Calculated properties

| crystal | symmetry | case | theory | remark | result |
|---|---|---|---|---|---|
| MoSi2-type Ti2Pd | I4/mmm, tetragonal | W_Ti center, 1 in 18 | r²SCAN+SOC | - | D(E) averaged from about 0.4 eV below to about 0.4 eV above EF 0.751 states/eV per atom |
| Fe3CoPtNi3 | P4mm, tetragonal | Li_Ni center (next to 4 Fe, 4 Ni and 4 Pt), 1 in 12 | r2SCAN | - | D(E) averaged from about 0.4 eV below to about 0.4 eV above EF 0.678 states/eV per atom; spin polarization near the Fermi level -57.46 %; total magnetic moment per cell 50.35 μB; largest atomic spin magnetic moment 3.064 μB |
| UNi4Zn | F-43m, cubic | In_Zn center, 1 in 4 | HISS | - | D(E) averaged from about 0.4 eV below to about 0.4 eV above EF 0.621 states/eV per atom |
| TiPt9Pd2 | P4/mmm, tetragonal | Cd_Pd center, 1 in 4 | TM | - | D(E) averaged from about 0.4 eV below to about 0.4 eV above EF 1.003 states/eV per atom |
| V2ZnN | R-3m, rhombohedral | Vac_N (q = 0) center, 28-atom cell | r²SCAN+D3(BJ) | - | D(E) averaged from about 0.4 eV below to about 0.4 eV above EF 0.613 states/eV per atom |
| HfNbTe4 | P-3m1, trigonal | V_Nb (q = 0) center, 24-atom cell | HSE06+D3(BJ) | - | D(E) averaged from about 0.4 eV below to about 0.4 eV above EF 0.360 states/eV per atom |
| KBa3Ru2O9 | P-3m1, trigonal | - | HSE06 | not the ground state | D(E) averaged from about 0.4 eV below to about 0.4 eV above EF 0.255 states/eV per atom; spin polarization near the Fermi level 99.24 %; largest atomic spin magnetic moment 1.425 μB |
| ordered MoS0.5Te1.5 | Pm, monoclinic | - | r²SCAN+rVV10 | - | D(E) averaged from about 0.4 eV below to about 0.4 eV above EF 0.306 states/eV per atom |
| ordered Sn0.25Ge0.75 | R3m, rhombohedral | V_Sn (q = 0) center (site 2 of 2), 32-atom cell | OFR2 | - | D(E) averaged from about 0.4 eV below to about 0.4 eV above EF 0.230 states/eV per atom |
| Sc5InAl2 | I4/mcm, tetragonal | - | rev-vdW-DF2 | - | D(E) averaged from about 0.4 eV below to about 0.4 eV above EF 1.111 states/eV per atom |
| α-Sn | Fd-3m | Ir substituting for Sn, 1 in 32 | r2SCAN | - | D(E) averaged from about 0.4 eV below to about 0.4 eV above EF 0.203 states/eV per atom |
| La2Ni3IrSn4 | C222 | Ga substituting for Sn (site 2 of 3), 1 in 12 | r2SCAN | - | D(E) averaged from about 0.4 eV below to about 0.4 eV above EF 0.624 states/eV per atom |
| Sr2Zn3Al | P-6m2, hexagonal | - | PBEsol | - | D(E) averaged from about 0.4 eV below to about 0.4 eV above EF 0.656 states/eV per atom |
| HfZr2O | C2/c, monoclinic | - | r2SCAN | - | D(E) averaged from about 0.4 eV below to about 0.4 eV above EF 0.480 states/eV per atom; energy of mixing ΔE_mix (reference states: Zr3O and Hf3O, both in space group R-3c) 4.034 meV per atom |
| IrPt4Pd3 | C2/m, monoclinic | Au_Pd center (next to 4 Pd and 8 Pt), 1 in 12 | BEEF-vdW | - | D(E) averaged from about 0.4 eV below to about 0.4 eV above EF 1.447 states/eV per atom |
| Mg5PtZn4 | P4/mmm, tetragonal | - | r2SCAN | doubtful | D(E) averaged from about 0.4 eV below to about 0.4 eV above EF 0.250 states/eV per atom |
| B8 aluminium phosphide | - | C_P center, 1 in 18 | r2SCAN | - | D(E) averaged from about 0.4 eV below to about 0.4 eV above EF 0.220 states/eV per atom |
| Mg6CrMnO8 | P4/mmm, tetragonal | V_Mg (q = 0) center (site 1 of 3), 32-atom cell | HSE06 | - | D(E) averaged from about 0.4 eV below to about 0.4 eV above EF 0.041 states/eV per atom; spin polarization near the Fermi level 100 %; total magnetic moment per cell 16 μB; largest atomic spin magnetic moment 4.295 μB |
| Sc10Ag8SnSi | I4/mmm, tetragonal | - | HSE06 | - | D(E) averaged from about 0.4 eV below to about 0.4 eV above EF 0.604 states/eV per atom; energy of mixing ΔE_mix (reference states: Sc5Ag4Si and Sc5Ag4Sn, both in space group P4/mmm) 11.40 meV per atom |
| NiAuSnSb | P3m1, trigonal | Ga_Sn center, 1 in 9 | r2SCAN | - | D(E) averaged from about 0.4 eV below to about 0.4 eV above EF 0.422 states/eV per atom |
| Ti4SiCN | Cmc21 | - | LDA | - | D(E) averaged from about 0.4 eV below to about 0.4 eV above EF 0.450 states/eV per atom; energy of mixing ΔE_mix (reference states: Ti4SiN2 and Ti4SiC2, both in space group Cmcm) -14.94 meV per atom |
| ordered BaGa1.5Al0.5 | Fmmm, orthorhombic | La_Ba center (next to 4 Al and 8 Ga), 1 in 8 | PBEsol | - | D(E) averaged from about 0.4 eV below to about 0.4 eV above EF 0.688 states/eV per atom |
| TiMoSe3Te | P3m1 | P substituting for Se (site 2 of 3), 1 in 12 | LDA | - | D(E) averaged from about 0.4 eV below to about 0.4 eV above EF 0.454 states/eV per atom |
| gamma-molybdenum monocarbide | - | Cr_Mo center, 1 in 18 | PBEsol | - | D(E) averaged from about 0.4 eV below to about 0.4 eV above EF 0.240 states/eV per atom |
| CrCuAl | P4/nmm | neutral Cu vacancy, 24-atom cell | r²SCAN+rVV10 | - | D(E) averaged from about 0.4 eV below to about 0.4 eV above EF 0.437 states/eV per atom |
| YCo3Cu2 | P6/mmm, hexagonal | - | r2SCAN | - | D(E) averaged from about 0.4 eV below to about 0.4 eV above EF 0.652 states/eV per atom; spin polarization near the Fermi level -43.28 %; largest atomic spin magnetic moment 1.703 μB |
| Ba2Mg4InGa3 | P-4m2 | Zn substituting for Mg (site 2 of 3), 1 in 16 | HSE12s | - | D(E) averaged from about 0.4 eV below to about 0.4 eV above EF 0.527 states/eV per atom |
| Ga6NSb2PAs2 | Pm | - | SOGGA | - | D(E) averaged from about 0.4 eV below to about 0.4 eV above EF 0.144 states/eV per atom |
| Nb5Ga2Sb | I4/mcm | neutral Nb vacancy (4-fold site), 32-atom cell | r2SCAN | - | D(E) averaged from about 0.4 eV below to about 0.4 eV above EF 0.456 states/eV per atom |
| Ti2V2GeSi | P4mm | neutral Ge vacancy, 24-atom cell | r²SCAN+rVV10 | - | D(E) averaged from about 0.4 eV below to about 0.4 eV above EF 0.726 states/eV per atom |
| Ru3Co4Ge2Si2 | P3m1, trigonal | Ge_Si (q = 0) center (7-fold site), 33-atom cell | PBEsol | - | D(E) averaged from about 0.4 eV below to about 0.4 eV above EF 1.000 states/eV per atom; spin polarization near the Fermi level -11.33 %; total magnetic moment per cell 3.939 μB; largest atomic spin magnetic moment 1.247 μB |
| CaAu10Ag2 | P-1 | Li substituting for Ag, 1 in 4 | GAM | doubtful | D(E) averaged from about 0.4 eV below to about 0.4 eV above EF 0.262 states/eV per atom |